First-principles data

* W on the Si site at the tetragonal WSi2(110)/Si-terminated 3C-SiC(111) coincidence interface, SiC strained -1.7% and -2.5% to fit a 4:9 surface-cell match at 0.2°, antisite density one per 0.71 nm²: r2SCAN meta-GGA (remark: not checked against measurements; an idealized interface, with no sites tried inside the SiC; includes a transfer of charge that parted faces wouldn't have) free-surface segregation energy from a substitutional site in bulk WSi2 (negative if bound) (antisite atom on the SiC fracture surface) -0.41 eV
* Ni substituting for W at the coincidence interface of tetragonal WSi2(110) with Ti-terminated TiN(111), one solute atom per 0.71 nm², matched at 4:9 surface cells, rotated by 0.2°, TiN strained by 1.2% and 0.4%: r2SCAN meta-GGA (remark: not checked against measurements; an idealized interface, with no sites tried inside the TiN; the conductor would break within itself first) energy change on moving a substitutional solute atom from bulk WSi2 to the TiN fracture surface -0.64 eV